{"compound": "(Zn, Si)-codoped w-GaN with Zn on 8.33% and Si on 8.33% of cation sites", "system": "(0001) film at 0% biaxial strain, one quasi-random Ga40Zn4Si4N48 cell", "method": "DFT-PBEsol", "remark": "the same calculation in r2SCAN+rVV10 missed its lab check", "ε_∞ perpendicular to c": 5.83, "optical dielectric constant along the c-axis": 6.05}
{"compound": "rearranged F-containing amorphous SiO2 after replacement of 2.1 O/nm² with 2 F each", "system": "removal of one surface atom as SiF4(g), 1.45 nm² cell", "method": "HSE06//r2SCAN+rVV10", "remark": "not checked against measurements; an upper bound; one patch of a glass that a learned potential made", "energy cost of removal at the easiest site found, with any ligands abstracted from the surface [eV]": 3.53}